Simulation summary

We ran DFT-LDA on neutral V$_\text{Hf}$ (next to 4 Ge) in triclinic Hf$_{3}$Ge (space group P1) (32-atom supercell) and found that its electronic density of states near the Fermi level (within about 0.4 eV) is 0.929 states/eV per atom. When trigonal RuCu$_{3}$Al$_{6}$ (space group P3m1) is calculated with DFT (r2SCAN), the lattice constant a is 4.124 Å and the c is 10.07 Å. We ran DFT-LDA on tetragonal Cs$_{2}$HgF$_{4}$(001) (space group I4/mmm) (21.4 Å thick film) and found that its electron affinity χ is 3.2 eV. When trigonal Pt$_{4}$Cu$_{3}$Al$_{3}$(11$\bar{2}$0) (space group P3m1) (4.2 Å thick film) is calculated with WC, the calculated bandgap is 0.0 eV. When a sheet of LaI3 (space group Cmcm) (3 layers) is calculated with rVV10, the electron affinity χ is 4.2 eV. When trigonal Li$_{3}$YAs$_{2}$(11$\bar{2}$0) (space group P$\bar{3}$m1) (12.6 Å thick film) is calculated with hybrid DFT (HSE06), the surface energy γ is 0.9 J m⁻². When Cu substituting for Au in Nb2AuC (space group R-3m) (1 in 7) is calculated with DFT (PBEsol), the energy of substitution is 0.8 eV. When Ti$_\text{V}$ in cubic AlVO$_{4}$ (space group F$\bar{4}$3m) (Ti doping level: 25%) is calculated with DFT (r2SCAN), the lattice constant a is 8.009 Å, the mean dopant–neighbour distance over the 4 closest atoms is 1.793 Å and the ΔV$_{atom}$/V$_{atom}$ is 2.259 %. We ran hybrid DFT (HSE06) on S$_\text{As}$ (site 3 of 4) in triclinic In$_{3}$Ga$_{3}$P$_{2}$As$_{4}$ (space group P1) (1/8 substitution) and found that its calculated largest E$_{g}$ near the Fermi energy is 0.514 eV and its calculated electronic gap between occupied and empty levels is 0.000 eV. We ran PET-MAD-S 1.6 (machine-learned potential) on Ti2TaCu6 (space group P6/mmm) and found that its elastic stiffness coefficient c$_{44}$ is 23.48 GPa, its Hill-averaged Poisson ratio is 0.347, its isotropic aggregate V$_{P}$ is 4.676 km s⁻¹, its transverse sound velocity v$_{t}$ of the polycrystalline aggregate is 2.261 km s⁻¹ and its θ$_{D}$ from elastic constants is 319.6 K. When neutral C$_\text{i}$ in tetragonal LaRhPdSbAs (space group P4/nmm) (30-atom supercell) is calculated with hybrid DFT (HSE06), the electronic density of states near the Fermi level (within about 0.4 eV) is 0.323 states/eV per atom. We ran DFT (PBEsol) on orthorhombic Mn$_{5}$Ga$_{6}$(001) (space group Immm) (17.7 Å thick film) and found that its total magnetic moment per atom is 1.2 Bohr magnetons per atom. We ran DFT (r2SCAN) on neutral Cd$_\text{Hg}$ (site 1 of 2) in triclinic CdHg$_{2}$ZnTe$_{4}$ (space group P1) (32-atom supercell) and found that its mean outward NN displacement Δr around the defect is -0.007 Å and its maximum atomic displacement in the host lattice is 0.009 Å. When tetragonal SrMn$_{2}$C$_{2}$ (space group I4/mmm) is calculated with DFT (r2SCAN), the electronic density of states near the Fermi level (within about 0.2 eV) is 0.350 states/eV per atom, the spin polarization near the Fermi level is -44.63 % and the maximum local spin moment is 2.173 μB. When the (110) surface of Ag2ClBr (space group Fmm2) (8.1 Å film) is calculated with hybrid DFT (HSE06), the calculated bandgap is 3.5 eV. When trigonal TiMo$_{2}$VS$_{8}$ (space group P3m1) is calculated with PBEsol+DMFT, the largest lasting magnetic moment of any d shell in the paramagnetic regime is 0.495 μB and the largest instantaneous d-shell moment m$_{inst}$ is 1.819 μB.